compound  system  method  remark  result
Hf on Mo's site beside an adatom of H in free-standing monolayer 2H-MoS2  -  r2SCAN+rVV10  -  most stable charge with Fermi level in mid gap -1 e
amorphous In-Ga-O with In:Ga = 3:1  O atom (bonded to 2 In and 1 Ga; 2.69 Å from the defect) at an O vacancy holding two H (charge 0; as two H on metals; the missing O was bonded to 2 In and 2 Ga; nearest metals Ga at 2.1 Å, In at 2.1 Å, Ga at 2.2 Å, In at 2.5 Å and Ga at 3.3 Å)  DFT-r2SCAN  such values missed their lab check; a learned potential made the glass  quadrupole coupling C_Q of ¹⁷O 4.22 MHz; field-gradient asymmetry η 0.28
single ruthenium atom substituted into the copper lattice 4.1 Å beneath the (111) face  -  RPBE on rescaled rev-vdW-DF2 geometries  the same calculation in rev-vdW-DF2 missed its lab check on pure metals  substitution energy (Ru taken from solid Ru, Cu returned to solid Cu) 0.92 eV
glassy phosphosilicate network of composition Si32P4O74 with 0.125 P atoms per Si  reaction P-O + HCl → P-Cl + H-O of one molecule with one P-O bond, at one 1.57 Å bond picked as typical, with the attacked P bonded to 4 O, and the leaving O to 1 P and 1 Si at an angle of 134° to the bond, at the transition state  r2SCAN+rVV10  the glass is a bond-switching model  distance from the attacked P to the leaving O 2.23 Å; distance from the attacked P to the molecule's Cl 2.27 Å; distance from the molecule's Cl to the transferred H 2.05 Å; distance from the leaving O to the transferred H 0.98 Å
amorphous 1:3:2 indium-gallium-zinc oxide  Zn atom (bonded to 4 O at 1.92 to 2.03 Å), defect-free, quenched sample 5  LAK on r2SCAN geometries  such values missed their lab check; a learned potential made the glass  quadrupole coupling C_Q of ⁶⁷Zn 15.5 MHz
the aqueous oxidation of the Ge-H bond of GeH(SiH3)2-H (a cluster model of SiGe) by peracetic acid  3 further explicit waters, etchant at 1 mol/L, one-step oxidation  LC-ωPBE-D3(BJ)/SMD//B3LYP-D4  this method missed its lab check; B3LYP-D4 and ωB97M-V disagree, so the saddle may be misplaced; ωB97M-V's barriers for Ge and SiGe are far above those from measured etch rates  Gibbs energy barrier at 25 °C (largest rise from the reactants or any minimum reached first) 151.5 kJ/mol; log10 of the Eyring rate per bond in s⁻¹ (25 °C, 1 mol/L of etchant) -13.7
amorphous 2:1:2 indium-gallium-zinc oxide  Ga atom (bonded to 4 O; 2.59 Å from the defect) at interstitial H (charge -1; as a hydroxyl; nearest metals Zn at 2.5 Å, In at 2.6 Å, Ga at 2.6 Å, Zn at 2.6 Å and Zn at 2.7 Å)  HSE06 on r2SCAN geometries  such values missed their lab check; a learned potential made the glass; it may ionize in a larger cell; metals trap two of the electrons, and in HSE06 such forms are almost never as stable as charge +1; the sign means little, as η is near 1  quadrupole coupling C_Q of ⁷¹Ga -15.1 MHz
non-crystalline HfO2 with 6.7 surface OH groups per square nanometer  (cyclopentadienyl)tris(dimethylamido)hafnium adsorbed on a full inhibitor layer of trichloro(propyl)silane (bound by Si(nPr)Cl3 + H* → SiC3H7Cl2* + HCl; 2.5 per nm²), 1.19 nm² cell, gas at 10 Pa  transition-state theory on r2SCAN+rVV10  not checked against measurements; one patch of a glass that a learned potential made; with estimated vibrations  log10 of the equilibrium fractional coverage by the intact molecule, ignoring reactions (250 °C) -8.6
aqueous cleavage of the Al-N bond of [Al(OH)3-NH2]⁻ (a cluster model of AlN in an alkali) by acid hydrolysis with H3O⁺  3 further explicit waters, etchant at 1 mol/L, hydrolysis  ωB97M-V/SMD//B3LYP-D4  this method missed its lab check; the metal has fewer neighbors than in many solids, so may react far more easily than its film; the metal may hold too few waters; ωB97M-V's barriers on metals are below measured ones  gas-phase electronic part of the Gibbs energy barrier at 25 °C 12.7 kJ/mol; continuum solvation part of the Gibbs energy barrier at 25 °C 32.6 kJ/mol; zero-point part of the Gibbs energy barrier at 25 °C -11.5 kJ/mol; thermal enthalpy part of the Gibbs energy barrier at 25 °C 2.3 kJ/mol; entropic (-TΔS) part of the Gibbs energy barrier at 25 °C -7.1 kJ/mol
amorphous SiO2 with 4.1 OH per nm², carrying the product of O-H* + Mo(PhEt)2 → O-Mo(PhEt)(PhEt·H)*  reaction Mo(PhEt)(PhEt·H)* + H2 → MoH(PhEt)(PhEt·H)* + H* (with that H on an atom that held the fragment), 1.45 nm² cell  rev-vdW-DF2//r2SCAN+rVV10  not checked against measurements; a lower path may exist; a structure isn't fully relaxed; one patch of a glass that a learned potential made; the precursor's own reaction is doubtful; the saddle covers only part of the step; the slab has a lower form  activation barrier (from the adsorbed state) 1.03 eV; transition-state energy (relative to the separated reactants) 0.95 eV
CH2NH2 adsorbed on Ni/Si-terminated NiSi(111)  -  optB88-vdW//rev-vdW-DF2  the same calculation in rev-vdW-DF2 missed its lab check  formation energy (against CH4(g), NH3(g) and H2(g)) -0.06 eV
bare (10-10) face of GaN  C atom (in C5H7O2; bonded to 3 H and C; one of 2 alike) of reacted acetylacetone (enol) (split into C5H7O2 (on Ga) and H (on N)), coverage 1.01 per nm²  r2SCAN ΔSCF on r2SCAN+rVV10 geometries  its lab check passed, but had no case like this; other products may be lower  core-level C 1s binding energy (from the vacuum level of the adsorbate-free surface, calibrated to one measured line) 290.02 eV